Within PBE+D3(BJ), beta-BiI (space group C2/m) (+0.75% uniaxial strain along [100]) is found to have an energy relative to the unstrained structure of 0.096 meV per atom and a uniaxial stress (tension positive) of 0.102 GPa.
Within MACE-MPA-0 (machine-learned potential), VLiNaO2 (space group No. 8) (+1.5% uniaxial strain along [010]) is found to have an energy relative to the unstrained structure of 1.042 meV per atom and a uniaxial stress (tension positive) of 1.656 GPa.